First-principles data

ZrTi5N6 (C2/m), under uniaxial strain of +1.2% in the [010] direction / PBEsol / cell parameter a: 13.16 Å / lattice constant b: 3.055 Å / lattice constant c: 6.017 Å / mass density: 5.848 g/cc / mean distance to the closest neighbouring atom: 2.084 Å / shortest Zr–X distance (X in the first shell): 2.189 Å